compound; case; method; remark; result
amorphous Sb59Se31Te10; -; r2SCAN with HSE06's shift; "a learned potential made the glass; this method failed a lab check: Tauc gap, between like materials"; theoretical Tauc gap 0.477 eV
glassy HfO2-TiO2 (46 mol% TiO2, balance HfO2); -; r2SCAN with HSE06's shift; a learned potential made the glass; "theoretical Tauc gap 4.248 eV; refractive index at 633 nm 2.229"
glassy Hf0.1667Si0.1667O0.6667; gallium substituting for silicon; HSE06 hybrid DFT; "this method failed its lab check; a learned potential made the glass; the carrier often lies away from the defect"; "standard deviation over sites of the transition level above valence band (-1/-2) 0.48 eV; standard deviation over sites of the transition level above valence band (-2/-3) 0.51 eV"
amorphous In57Hf24Zn12Ga7 oxide; -; r2SCAN with HSE06's shift; a learned potential made the glass; refractive index at 633 nm 2.092
glassy Te49Si31Ge20; -; r2SCAN with HSE06's shift; a learned potential made the glass; refractive index at 1550 nm 3.676
glassy Se48Ge35Te17; -; r2SCAN+rVV10; "a learned potential made the glass; its conductivities tend to be high"; "Cahill-Pohl minimum thermal conductivity at 300 K 0.28 W/(m K); Cahill-Pohl minimum thermal conductivity at high temperature 0.28 W/(m K); longitudinal speed of sound 2.37 km/s; transverse speed of sound 1.30 km/s"
amorphous Zr58Ti26Si11Hf5 oxide; -; r2SCAN+rVV10; a learned potential made the glass; "density 4.975 g/cm³; Young's modulus 121.710 GPa; mean coordination of the cations 5.975; mean bond length 2.046 Å; formation energy -3.482 eV/atom"
glassy HfO2-SiO2-Al2O3 (28.4 mol% SiO2 and 9.3 mol% Al2O3, balance HfO2); -; r2SCAN meta-GGA; a learned potential made the glass; static dielectric constant 12.106
amorphous Ge50As17Se24S9; -; r2SCAN+rVV10; a learned potential made the glass; "harmonic heat capacity (100 K) 0.230 J/(g K); harmonic heat capacity (150 K) 0.282 J/(g K); harmonic heat capacity (200 K) 0.309 J/(g K); harmonic heat capacity (250 K) 0.323 J/(g K); harmonic heat capacity (300 K) 0.331 J/(g K); harmonic heat capacity (400 K) 0.340 J/(g K)"
glassy Si0.39B0.45H0.16 (ρ = 1.946 g/cm³); -; r2SCAN+rVV10; a learned potential made the glass; "harmonic heat capacity (500 K) 1.20 J/(g K); harmonic heat capacity (600 K) 1.28 J/(g K)"
glassy Si0.77N0.23 (ρ = 2.402 g/cm³); -; r2SCAN+rVV10; "a learned potential made the glass; this method failed its lab check; its conductivities tend to be low"; "Allen-Feldman thermal conductivity at 300 K 0.776 W/(m K); thermal diffusivity at 300 K 0.446 mm²/s"
glassy N0.5714Si0.4286; copper interstitial; HSE06 hybrid DFT; "this method failed its lab check in oxides; a learned potential made the glass; the carrier often lies away from the defect"; standard deviation over sites of the transition level above valence band (+2/+1) 0.21 eV
glassy Al2O3-doped SiO2 (18.3 mol% Al2O3); -; r2SCAN+rVV10; "a learned potential made the glass; the cells have voids"; "harmonic heat capacity (500 K) 0.983 J/(g K); harmonic heat capacity (600 K) 1.05 J/(g K)"
glassy Hf0.62Si0.38O1.29N0.48; -; r2SCAN+rVV10; a learned potential made the glass; "Cahill-Pohl minimum thermal conductivity at 300 K 0.96 W/(m K); Cahill-Pohl minimum thermal conductivity at high temperature 1.1 W/(m K); longitudinal speed of sound 5.03 km/s; transverse speed of sound 2.73 km/s"
amorphous Y90Hf10 oxide; -; r2SCAN meta-GGA; a learned potential made the glass; static dielectric constant 18.561
glassy Si0.4N0.35H0.25 (ρ = 2.564 g/cm³); -; r2SCAN+rVV10; a learned potential made the glass; "harmonic heat capacity (100 K) 0.203 J/(g K); harmonic heat capacity (150 K) 0.365 J/(g K); harmonic heat capacity (200 K) 0.517 J/(g K); harmonic heat capacity (250 K) 0.655 J/(g K); harmonic heat capacity (300 K) 0.774 J/(g K); harmonic heat capacity (400 K) 0.958 J/(g K)"
glassy Te55As45; -; r2SCAN+rVV10; a learned potential made the glass; "harmonic heat capacity (500 K) 0.237 J/(g K); harmonic heat capacity (600 K) 0.238 J/(g K)"
glassy Al0.68Si0.32O0.99N0.45; -; r2SCAN+rVV10; "a learned potential made the glass; this method failed its lab check; its conductivities tend to be low"; "Allen-Feldman thermal conductivity at 300 K 1.39 W/(m K); thermal diffusivity at 300 K 0.608 mm²/s"
glassy Si0.74N0.06H0.2 (ρ = 2.265 g/cm³); -; r2SCAN+rVV10; a learned potential made the glass; "harmonic heat capacity (100 K) 0.300 J/(g K); harmonic heat capacity (150 K) 0.471 J/(g K); harmonic heat capacity (200 K) 0.609 J/(g K); harmonic heat capacity (250 K) 0.713 J/(g K); harmonic heat capacity (300 K) 0.789 J/(g K); harmonic heat capacity (400 K) 0.888 J/(g K)"
glassy Si0.65H0.35 (ρ = 1.953 g/cm³); -; r2SCAN+rVV10; "a learned potential made the glass; the alloy has partly unmixed; this method failed its lab check; its conductivities tend to be low"; "Allen-Feldman thermal conductivity at 300 K 0.499 W/(m K); thermal diffusivity at 300 K 0.295 mm²/s"
glassy Nb2O5/Bi2O3-doped TiO2 (11.5 mol% Nb2O5 and 3.4 mol% Bi2O3); -; r2SCAN+rVV10; a learned potential made the glass; density 4.40 g/cm³
melt-quenched amorphous Mo40Al23Y20Zr17; -; r2SCAN meta-GGA; a learned potential made the glass; "harmonic heat capacity (500 K) 0.313 J/(g K); harmonic heat capacity (600 K) 0.315 J/(g K)"
glassy Al2O3-Na2O-SiO2-ZrO2 (25.6 mol% SiO2, 24.1 mol% ZrO2 and 23.3 mol% Na2O, balance Al2O3); -; r2SCAN+rVV10; a learned potential made the glass; "Cahill-Pohl minimum thermal conductivity at 300 K 1.0 W/(m K); Cahill-Pohl minimum thermal conductivity at high temperature 1.2 W/(m K); longitudinal speed of sound 5.76 km/s; transverse speed of sound 3.20 km/s"
glassy HfO2-La2O3-ZrO2 (23.5 mol% La2O3 and 11.1 mol% ZrO2, balance HfO2); -; r2SCAN+rVV10; a learned potential made the glass; "mean Born charge (Hf) 4.82 e; mean Born charge (La) 4.24 e; mean Born charge (O) -2.56 e; mean Born charge (Zr) 4.95 e"